pair of neutral In and Re atoms in vacuum, lowest electronic state found; scalar-relativistic r2SCAN; relative energy E_rel of the second-lowest vs. the lowest electronic configuration found at 1.6 Å: 0.13 eV; relative energy E_rel of the second-lowest vs. the lowest electronic configuration found at 2.2 Å: 0.45 eV; relative energy E_rel of the second-lowest vs. the lowest electronic configuration found at 2.4 Å: 0.08 eV
low-density a-InGaZnO4 (ρ = 5.24 g/cm³), O atom (neighbours Zn at 1.97 Å (which has 4 O), In at 2.07 Å (5 O), In at 2.21 Å (6 O); 2.57 Å from the defect) at interstitial H (charge 0; as H on metal; nearest metals Zn at 1.7 Å, Zn at 1.8 Å, In at 3.0 Å, Zn at 3.1 Å and Ga at 3.5 Å); r²SCAN (remark: a learned potential made the glass; the structure isn't a minimum in HSE06; this form is never the stable one in HSE06); s-channel spin population in the atom's projector augmented-wave sphere: 0.003 electrons; p-orbital spin population in the atom's PAW sphere: 0.061 electrons
bixbyite indium sesquioxide in Ia-3, O–O defect pair (O(i)–O(i)), in its lowest form at each charge; r²SCAN (remark: not checked against measurements); relaxation volume in charge state -2 with the Fermi level at the valence band maximum: 17.5 Å^3; defect relaxation volume in charge state -2 at E_F = E_CBM: 6.7 Å^3; lowest (most negative or least positive) strain derivative of the formation energy among defect orientations, (001) biaxial tension, charge state -2, Fermi level at the valence band maximum: -198 meV/%; max. slope of formation energy vs. (001) biaxial tensile strain across orientational variants of the defect, q = -2, E_F = VBM: -159 meV/%; strain derivative of the defect formation energy for uniaxial stress along [110] (tensile strain positive), charge state -2, E_F at the VBM, minimum over defect orientations: -80 meV/%; maximum strain derivative of the defect formation energy over orientations, uniaxial tension along [110], charge state -2, Fermi level at the VBM: -32 meV/%
aqueous oxidation of the Si-Si bond of SiH(OH)-SiH2 in the ring SiH(OH)(SiH2)4 (a cluster model of amorphous silicon) by peracetic acid, 3 further explicit waters, etchant at 1 mol/L, multistep oxidation; LC-ωPBE-D3(BJ)/SMD//B3LYP-D4 (remark: this method missed its lab check); Gibbs free energy of the reactant complex relative to the separated reactants at 25 °C: 15.9 kJ/mol; relative Gibbs energy of TS1 (Si-O formation, 25 °C, separated reactants taken as zero): 77.4 kJ/mol; ΔG(INT) vs. separated reactants (adduct, 25 °C): 64.2 kJ/mol; relative free energy ΔG of transition state 2 (Si–O formation with rupture of Si–Si and O–O) at 25 °C with the separated reactants taken as zero: 93.5 kJ/mol; product-complex free energy at 25 °C, referenced to the free reactants: -506.8 kJ/mol
the reaction CH2C(C)C(C)CHO* + O* → CH2C(C)C(C)CO* + OH* on Ru(0001); rev-vdW-DF2 (remark: not checked against measurements); reaction energy with each species adsorbed separately: 0.90 eV
α-cristobalite SiO2(101) surface with 4.9 single silanol groups per nm², band of the antisymmetric deformation of CH3 bonded to C (mixed with the antisymmetric deformation of CH3 bonded to O; 2 modes per cell) at the reacting site after the step O-H* + Si(nPr)(OMe)3 → O-Si(nPr)(OMe)2* + MeOH, 1.6 nm² cell; PBEsol (remark: such values missed their lab check in r2SCAN+rVV10; the product may have lower forms); harmonic freq. (intensity-weighted avg.): 1414 cm-1
amorphous indium-zinc oxide (1:5 In:Zn), O atom (bonded to 4 Zn; 2.98 Å from the defect) at an O vacancy holding one H (charge -1; as H on metal; the missing O was bonded to 4 Zn; nearest metals Zn at 1.8 Å, Zn at 1.9 Å, Zn at 2.1 Å, Zn at 2.7 Å and Zn at 3.1 Å); r²SCAN (remark: not checked against measurements; a learned potential made the glass; it may ionize in a larger cell; metals trap two of the electrons, and in HSE06 such forms are almost never as stable as charge +1; without the cell's charged background, about 0.2 eV higher per unit of positive charge; with the core hole its sign may differ); ΔE_B(O 1s, initial state) with respect to the pristine-film O average: 0.18 eV; initial-state oxygen 1s core-electron binding energy minus that of the same atom without the defect: 0.00 eV
gaseous MoCl3(NMe2)2; PBE0-D3(BJ); dipole moment: 5.96 D; E_HOMO: -6.58 eV; calculated HOMO/LUMO gap, ΔE_H-L: 3.15 eV; zero point energy: 441.5 kJ/mol; S°(298 K): 540 J/(mol K); strongest IR band position (harmonic): 3022 cm-1